rev-vdW-DF2 gives the band of the wag of NH2 bonded to Hf (one mode per cell) at the reacting site after the step O-HfBr3* + NH3 → O-HfBr2(NH2)* + HBr (earlier: HfBr4 binds at O-H and loses Br as HBr) on α-cristobalite SiO2(101) surface with 4.9 single silanol groups per nm² (in-plane cell area of 1.6 nm²) (remark: such values missed their lab check in r2SCAN+rVV10; the product may have lower forms; less sure, as it couples to atoms that were held) a harmonic wavenumber of 515 1/cm.